Computed values

| Compound | Case | Functional | Remark | Result |
|---|---|---|---|---|
| a regular Si-O bond near the interface of SiO2 on Si0.5Ge0.5(001) strained to Si | 0.8 Å into the amorphous SiO2 from interface 1, total charge 0, reaction: Si-O + H2 → Si-H + H-O | r2SCAN + transition-state theory with a kT/h prefactor | one path at one site in one model; not checked against measurements | order of magnitude, log10(k/s⁻¹), of the forward rate with zero-point vibrational energy correction at 125 °C -27.4; order of magnitude, log10(k/s⁻¹), of the forward rate with zero-point vibrational energy correction at 400 °C -10.7; log10 of the ZPE-corrected reverse rate constant in s⁻¹ at 125 °C 5.6; log10 of the ZPE-corrected reverse rate constant in s⁻¹ at 400 °C 8.8 |
| O vacancy close to the GaN(0001)/HfO2 interface | 0.8 Å into the amorphous HfO2 from interface 1, the Ga face, (0001), of GaN against HfO2, total charge +1, reaction: H in the O vacancy → the vacancy + H on a nearby anion | r2SCAN + transition-state theory with a kT/h prefactor | one path at one site in one model; not checked against measurements | order of magnitude, log10(k/s⁻¹), of the forward rate with zero-point vibrational energy correction at 125 °C -11.4; order of magnitude, log10(k/s⁻¹), of the forward rate with zero-point vibrational energy correction at 400 °C -1.2 |